Computed values

compound & method & remark & segregation energy relative to the most stable site in bulk Ru (negative = favourable) [eV] \\
\hline
Mo grain-boundary diffusion in the (11-21)[1-100] symmetric tilt GB of HCP Ru & DFT (PBEsol) & the same calculation in r2SCAN missed its lab check & -0.18 \\